Computed values

r2SCAN run on Nb3Ga2 (space group P4/mbm) finished: magnetic moment = 0.00 Bohr magnetons per atom
HSE06 run on NaCaScF6 (space group P3) finished: volume = 11.3 Å^3/atom
G0W0 from r2SCAN run on wolframite-type ScTaO4 (space group P2/c) finished: lowest direct QP gap from one-shot GW starting from r2SCAN = 6.35 eV, smallest vertical gap minus band gap by single-shot GW on r2SCAN orbitals = 0.00 eV
HSE06 run on CeTh₂O₄Se₂ (space group I4/mmm) finished: calculated energy gap = 0.76 eV